First-principles data

Formula, Space group, Theory, net magnetization [Bohr magnetons per atom]
NaPS3, P21, DFT (r2SCAN), 0.0